At the r2SCAN+U level, CrV₃O₈ (space group Cm) shows a maximum magnetic moment on an individual atom of 2.32 μB, a μ0M of 0.49 T and an energy by which FM order is favored over the best competing order of 11 meV per magnetic atom.
According to r²SCAN, Ta₇Fe₄Si₂C₇ (space group I4mm) (remark: the magnetic order is undecided) has a maximum magnetic moment on an individual atom of 2.72 μB, a μ0M of 0.00 T, an absolute value of the spin polarization at EF of 0.0 % and an energy by which FM order is favored over the best competing order of 0.0 meV per magnetic atom.